rev-vdW-DF2 run on manganese chloride (MnCl2) in R-3m, at the lattice parameters of NiCl2 finished: mean nearest-neighbour distance = 2.472 Å, mean distance between the manganese site and the 6 closest atoms = 2.472 Å
PBEsol run on La2ZnPbSi2 in Imm2, at the lattice parameters of La2HgPbSi2 finished: mean nearest-neighbour distance = 2.738 Å, mean distance between the zinc site and the 3 closest atoms = 2.410 Å
PBE+D3(BJ) run on Cd2Zr2P3Cl3 in C2/m, +3% axial strain along [001] at fixed cross-section finished: mean nearest-neighbour distance = 2.590 Å, distance from phosphorus to the closest atom in its first coordination shell = 2.491 Å, distance from P to its farthest first-shell neighbor = 2.708 Å
PBE run on VNb2N3 in P-3m1, at the lattice parameters of TiNb2N3 finished: mean nearest-neighbour distance = 2.166 Å, mean distance between the vanadium site and the 6 closest atoms = 2.120 Å
PBE run on YAu2P2 in I4/mmm, on the lattice of YNi2P2 finished: mean nearest-neighbour distance = 2.316 Å, mean distance between the gold site and the 4 closest atoms = 2.376 Å
PBEsol run on platinum(IV) oxide (PtO2), atomically thin sheet, biaxial in-plane strain ε = +1.6% finished: mean nearest-neighbour distance = 2.040 Å, thickness t measured between outermost atomic centres = 1.806 Å, distance from platinum to the closest atom in its first coordination shell = 2.040 Å, distance from Pt to its farthest first-shell neighbor = 2.040 Å
PBE run on CaZnCl4, atomically thin sheet, at the lattice parameters of CaCdCl4 finished: mean nearest-neighbour distance = 2.569 Å, thickness t measured between outermost atomic centres = 2.663 Å, mean distance between the zinc site and the 6 closest atoms = 2.569 Å
PBEsol run on WMoN2 in P-3m1, +2% biaxial (0001) strain at constant perpendicular cell length finished: mean nearest-neighbour distance = 2.189 Å, distance from molybdenum to the closest atom in its first coordination shell = 2.200 Å, distance from Mo to its farthest first-shell neighbor = 2.200 Å
PBE run on Na3H6TaO7 in R3, +2.4% biaxial strain in the (0001) plane, other dimensions held finished: mean nearest-neighbour distance = 1.471 Å, distance from sodium to the closest atom in its first coordination shell = 2.357 Å, distance from Na to its farthest first-shell neighbor = 2.613 Å
PBE run on orthorhombic nickel germanide, -2.25% axial strain along [100] at fixed cross-section finished: mean nearest-neighbour distance = 2.337 Å, distance from germanium to the closest atom in its first coordination shell = 2.337 Å, distance from Ge to its farthest first-shell neighbor = 2.511 Å
PBE run on ScInGaAlO6 in R3, +3% biaxial (0001) strain at constant perpendicular cell length finished: mean nearest-neighbour distance = 2.002 Å, distance from scandium to the closest atom in its first coordination shell = 2.140 Å, distance from Sc to its farthest first-shell neighbor = 2.199 Å
PBEsol run on Ta2V3C5 in P-6m2, at the lattice parameters of Ta2Nb3C5 finished: mean nearest-neighbour distance = 2.237 Å, mean distance between the vanadium site and the 6 closest atoms = 2.220 Å
r2SCAN run on Cs2Tl2Br3Cl3 in Fmm2, +1.6% axial strain along [010] at fixed cross-section finished: mean nearest-neighbour distance = 2.964 Å, distance from chlorine to the closest atom in its first coordination shell = 2.613 Å, distance from Cl to its farthest first-shell neighbor = 2.984 Å
LDA run on B2 VFe, at the lattice parameters of VRu finished: mean nearest-neighbour distance = 2.553 Å, mean distance between the iron site and the 8 closest atoms = 2.553 Å
PBE run on B2 RuAl in Pm-3m, +2.4% uniaxial strain along [001], other dimensions held finished: mean nearest-neighbour distance = 2.622 Å, distance from ruthenium to the closest atom in its first coordination shell = 2.622 Å, distance from Ru to its farthest first-shell neighbor = 2.622 Å
PBE run on Ga2Al3BAs6 in P3m1, shear strain of +1.5% between the [11-20] and [1-100] directions finished: mean nearest-neighbour distance = 2.384 Å, distance from aluminum to the closest atom in its first coordination shell = 2.443 Å, distance from Al to its farthest first-shell neighbor = 2.503 Å
PBE run on InAlPSb in P3m1, on the lattice of InGaPSb finished: mean nearest-neighbour distance = 2.552 Å, mean distance between the aluminum site and the 4 closest atoms = 2.541 Å
PBE run on V4NbC5 in I4/mmm, at the lattice parameters of Ta4NbC5 finished: mean nearest-neighbour distance = 2.135 Å, mean distance between the vanadium site and the 6 closest atoms = 2.230 Å
r2SCAN run on germania (GeO2) in Pccn, +4.5% biaxial (001) strain at constant perpendicular cell length finished: mean nearest-neighbour distance = 1.757 Å, distance from germanium to the closest atom in its first coordination shell = 1.748 Å, distance from Ge to its farthest first-shell neighbor = 1.768 Å
PBEsol run on Al13Os4 in C2/m, shear strain of +3.6% between the [001] and [010] directions finished: mean nearest-neighbour distance = 2.538 Å, distance from aluminum to the closest atom in its first coordination shell = 2.466 Å, distance from Al to its farthest first-shell neighbor = 3.314 Å
LDA run on VTeSe, sheet, on the lattice of NbTeSe finished: mean nearest-neighbour distance = 2.541 Å, thickness t measured between outermost atomic centres = 3.198 Å, mean distance between the vanadium site and the 6 closest atoms = 2.580 Å
PBEsol run on NaCrSe2 in R-3m, +1.5% axial strain along [1-100] at fixed cross-section finished: mean nearest-neighbour distance = 2.642 Å, distance from chromium to the closest atom in its first coordination shell = 2.535 Å, distance from Cr to its farthest first-shell neighbor = 2.549 Å
r2SCAN run on Co2CuPtAl4 in P1, +1.6% axial strain along [001] at fixed cross-section finished: mean nearest-neighbour distance = 2.419 Å, distance from platinum to the closest atom in its first coordination shell = 2.486 Å, distance from Pt to its farthest first-shell neighbor = 3.036 Å
PBEsol run on sodium lanthanum titanate (NaLaTi2O6) in P4/mmm, shear strain of +1.12% between the [110] and [001] directions finished: mean nearest-neighbour distance = 2.075 Å, distance from oxygen to the closest atom in its first coordination shell = 1.879 Å, distance from O to its farthest first-shell neighbor = 2.017 Å
r2SCAN run on Ag11CuSn4 in Fmm2, +3% biaxial (010) strain at constant perpendicular cell length finished: mean nearest-neighbour distance = 2.941 Å, distance from silver to the closest atom in its first coordination shell = 2.891 Å, distance from Ag to its farthest first-shell neighbor = 3.193 Å
PBEsol run on MnFe2Si in Fm-3m, +2.4% axial strain along [111] at fixed cross-section finished: mean nearest-neighbour distance = 2.396 Å, distance from manganese to the closest atom in its first coordination shell = 2.399 Å, distance from Mn to its farthest first-shell neighbor = 2.440 Å
r2SCAN run on Ba2HfPbO6 in P4/mmm, +2.4% axial strain along [001] at fixed cross-section finished: mean nearest-neighbour distance = 2.285 Å, distance from oxygen to the closest atom in its first coordination shell = 2.095 Å, distance from O to its farthest first-shell neighbor = 2.228 Å
r2SCAN run on TaNb3V2N6 in P3m1, +1.5% biaxial (0001) strain at constant perpendicular cell length finished: mean nearest-neighbour distance = 2.188 Å, distance from tantalum to the closest atom in its first coordination shell = 2.222 Å, distance from Ta to its farthest first-shell neighbor = 2.224 Å
PBE run on hafnium titanate (HfTiO4) in C2/m, shear strain of +2.25% between the [010] and [001] directions (remark: doubtful: the cells may differ in a second way, such as a distortion that only some of them made, so their differences needn't come from the stated change) finished: mean nearest-neighbour distance = 1.958 Å, distance from titanium to the closest atom in its first coordination shell = 1.889 Å, distance from Ti to its farthest first-shell neighbor = 2.179 Å
PBE run on CoPt3Ge2Si2 in Pm, at the lattice parameters of CoNi3Ge2Si2 finished: mean nearest-neighbour distance = 2.302 Å, mean distance between the platinum site and the 10 closest atoms = 2.565 Å
PBE run on Pt2Al3 in P63/mmc, at the lattice parameters of Pt2Si3 finished: mean nearest-neighbour distance = 2.481 Å, mean distance between the Al site and its first-shell neighbors = 2.533 Å
PBE run on NaLiSe in F-43m, -2.25% biaxial strain in the (001) plane, other dimensions held finished: mean nearest-neighbour distance = 2.769 Å, distance from sodium to the closest atom in its first coordination shell = 2.769 Å, distance from Na to its farthest first-shell neighbor = 2.769 Å